First-principles data

When SrCaMgGeSiO7 (P21) is calculated with HSE06, the calculated minimum direct energy gap is 6.08 eV.
We ran the study of a defect (r2SCAN+rVV10, against HSE06's band edges) on a hydrogen vacancy defect in WONH (P3m1) and found that its E_form (mid-gap Fermi level, growth conditions favoring the defect) is 0.65 eV.
We ran r2SCAN on Sn2SiSe4 (Pnma) and found that its ρ_calc is 4.60 g/cm^3, its energy above the lowest-energy combination of other phases is 44 meV atom⁻¹ and its E_coh is 3.48 eV/atom.
We ran an optimally tuned hybrid (PBE-based) on BeAlAsTe (Pca21) and found that its short-range HFX fraction α_SR (tuned) is 29.7 % and its Wannier spread Ω of the orbital used for tuning is 3.01 Å².
When C54-TiSi2 is calculated with PBEsol, the ρ_calc is 4.18 g/cm^3, the energy above the lowest-energy combination of other phases is -102 meV atom⁻¹ and the DOS at the Fermi level is 0.37 per eV per atom. Experimentally, TiSi2 (Fddd) has a density of 4.04 g/cm³ (C54).
We ran HSE06 on Mg4CrN4Se (I-4) and found that its calculated minimum direct energy gap is 2.97 eV.
When Ag23PbTcSb7O32 (C2) is calculated with r2SCAN, the atomic volume is 14.0 Å³/atom.
When the LiSr4BiTe3 (1 0 3) surface (Pmmn) is calculated with r2SCAN, the γ_surf is 0.50 J/m2.
We ran r2SCAN+rVV10 on KWO3 (P63/mmc) and found that its net magnetization is 0.00 μB/atom.
We ran r2SCAN on CeTh3O8 (Pmmm) and found that its atomic volume is 14.3 Å³/atom.
When La11LuRu36Si23C (Amm2) is calculated with r2SCAN, the ρ_calc is 8.41 g/cm^3, the energy above the lowest-energy combination of other phases is 117 meV atom⁻¹, the E_coh is 6.06 eV/atom and the DOS at the Fermi level is 0.35 per eV per atom.
We ran r2SCAN on Ba4LaIn2HfO10 (P4/mmm) and found that its atomic volume is 16.8 Å³/atom.
When Zr6C2N (C2/m) is calculated with r2SCAN, the E_form is -0.92 eV/atom.
When Rb2PtTeO5 (Cmcm) is calculated with HSE06, the calculated minimum direct energy gap is 3.09 eV.
We ran r2SCAN on TiNb3O4 (I4/mmm) and found that its atomic volume is 12.2 Å³/atom.
When the pyrochlore Pt2In2O7 (1 1 0) surface is calculated with r2SCAN, the ionization potential (IP) is 6.17 eV.